MnGe2Cl6 [C2/m]; r2SCAN + spin-orbit coupling; Mn orbital magnetic moment (spin quantization axis along [1 −0.09 0.27]): 0.006 Bohr magnetons; Mn orbital magnetic moment (spin quantization axis along [−0.13 0.01 1]): 0.004 Bohr magnetons
Au₂AgFrS₂ [C2/m]; r2SCAN+rVV10; gold electric field gradient (Vzz): -50.4 ×10²¹ V/m²; Au-site field-gradient asymmetry parameter: 0.13